Relaxed structures from a DFT study of the aqueous cleavage of the Ge-Ge bond of Ge(OGeH3)(GeH3)2-GeH3 (a cluster model of germanium under its native oxide) by water; 3 further explicit waters

They can include metastable forms and fragments. Learned potentials proposed many of the starting structures.

The reactants' complex (5 Ge, 20 H and 5 O atoms, singlet), relaxed in B3LYP-D4 in a continuum of water:
30
pbc="F F F"
Ge 0.954 2.233 -1.549
O 0.151 0.82 -0.713
Ge 1.041 -0.695 -0.118
Ge -0.678 -2.098 0.908
Ge 1.968 -1.764 -2.117
Ge 2.754 0.038 1.47
O -1.699 1.712 1.123
O -3.745 0.053 0.131
O -0.61 1.227 3.595
O -2.087 -0.001 -2.06
H 2.046 2.76 -0.605
H 1.542 1.709 -2.869
H -0.186 3.237 -1.763
H -1.712 -2.549 -0.142
H -1.406 -1.375 2.055
H 0.022 -3.351 1.476
H 2.434 -3.193 -1.771
H 0.883 -1.848 -3.211
H 3.171 -0.977 -2.675
H 3.219 -1.172 2.305
H 2.184 1.109 2.424
H 3.976 0.634 0.743
H -1.016 1.378 2.705
H -1.007 1.418 0.484
H -3.69 -0.804 0.579
H -3.202 -0.057 -0.689
H 0.312 0.999 3.4
H -1.886 -0.89 -2.391
H -1.255 0.293 -1.612
H -2.476 1.155 0.89

The products' complex (5 Ge, 20 H and 5 O atoms, singlet), relaxed in B3LYP-D4 in a continuum of water:
30
pbc="F F F"
Ge 2.482 -0.289 0.025
O 0.685 -0.317 0.307
Ge -0.638 0.574 -0.581
Ge 0.038 1.196 -2.849
Ge -2.698 -0.68 -0.158
Ge 0.189 -3.44 -1.289
O -1.642 1.531 2.832
O -0.096 -0.737 2.866
O -0.758 2.172 0.303
O 1.512 3.681 0.277
H 3.008 -1.5 0.806
H 2.715 -0.406 -1.489
H 3.035 1.034 0.586
H 1.22 2.18 -2.79
H 0.441 -0.055 -3.646
H -1.164 1.875 -3.532
H -2.977 -1.649 -1.32
H -2.577 -1.472 1.155
H -3.862 0.324 -0.046
H -0.143 -4.767 -1.998
H -0.205 -2.264 -2.196
H 1.698 -3.385 -1.001
H 0.689 -0.67 3.43
H -1.356 2.143 3.526
H 0.243 -0.632 1.939
H -0.591 -3.361 0.032
H -1.091 2.031 1.225
H -1.081 0.723 2.951
H 0.691 3.129 0.298
H 2.232 3.035 0.337

An intermediate (5 Ge, 20 H and 5 O atoms, singlet), relaxed in B3LYP-D4 in a continuum of water:
30
pbc="F F F"
Ge -2.647 -0.959 1.668
O -1.838 -0.234 0.235
Ge -0.004 -0.841 -0.394
Ge -0.194 0.845 -2.182
Ge -0.711 -3.129 -0.927
Ge 2.536 -1.216 -0.802
O 0.412 1.972 1.824
O 2.44 2.647 0.304
O -1.836 2.34 0.665
O 0.422 -0.488 1.459
H -4.161 -1.016 1.363
H -2.392 -0.077 2.909
H -2.097 -2.381 1.898
H 0.652 0.378 -3.391
H 0.367 2.216 -1.743
H -1.642 1.076 -2.675
H -2.243 -3.305 -1.027
H -0.182 -4.136 0.12
H -0.09 -3.517 -2.289
H 2.883 -1.795 -2.207
H 3.288 -2.157 0.193
H 3.386 0.1 -0.742
H 1.177 2.295 1.246
H -0.466 2.244 1.358
H 2.785 1.799 -0.03
H 2.101 3.094 -0.488
H -1.779 2.819 -0.176
H -1.896 1.354 0.42
H 0.43 0.908 1.725
H 1.299 -0.833 1.687

An intermediate (5 Ge, 20 H and 5 O atoms, singlet), relaxed in B3LYP-D4 in a continuum of water:
30
pbc="F F F"
Ge 0.724 -2.793 -0.672
O -0.345 -1.321 -0.457
Ge -0.392 0.215 -1.463
Ge -2.72 0.962 -1.371
Ge 0.777 -0.106 -3.589
Ge -1.488 2.205 2.287
O -0.823 -0.918 2.02
O 2.771 0.073 0.697
O 0.695 1.358 -0.527
O 1.593 -1.003 2.872
H -0.028 -3.752 -1.606
H 2.047 -2.306 -1.284
H 0.888 -3.35 0.747
H -3.433 0.258 -0.205
H -2.769 2.487 -1.184
H -3.402 0.583 -2.699
H 2.294 0.025 -3.371
H 0.444 -1.498 -4.154
H 0.293 0.981 -4.564
H -0.627 3.036 1.221
H -2.85 2.976 2.003
H -1.044 3.082 3.54
H -0.688 -1.077 1.009
H -1.123 0.081 2.128
H 3.017 -0.642 0.088
H 2.082 -0.602 2.101
H 0.204 1.858 0.157
H 2.034 0.55 0.237
H 1.747 -0.403 3.618
H 0.126 -0.96 2.423

An intermediate (5 Ge, 20 H and 5 O atoms, singlet), relaxed in B3LYP-D4 in a continuum of water:
30
pbc="F F F"
Ge 0.727 1.497 1.861
O -0.819 0.639 1.387
Ge -1.021 -1.062 0.807
Ge 0.447 -2.629 1.988
Ge -3.41 -1.379 0.413
Ge 2.882 -1.114 -1.129
O -0.283 -0.968 -0.954
O -0.805 1.206 -2.156
O 1.674 2.355 -1.891
O -2.354 2.294 -0.155
H 1.867 0.9 1.026
H 0.918 1.259 3.367
H 0.446 2.968 1.529
H 1.719 -1.888 2.425
H -0.319 -3.147 3.218
H 0.785 -3.789 1.04
H -3.881 -0.348 -0.626
H -4.148 -1.174 1.746
H -3.632 -2.808 -0.106
H 3.53 0.312 -1.464
H 3.823 -1.422 0.114
H 3.726 -1.924 -2.207
H 0.77 -1.072 -1.003
H 2.294 1.617 -1.727
H -0.519 -0.09 -1.47
H 0.064 1.677 -2.107
H -1.397 1.679 -1.518
H 2.022 2.795 -2.683
H -3.237 1.897 -0.213
H -1.866 1.722 0.488
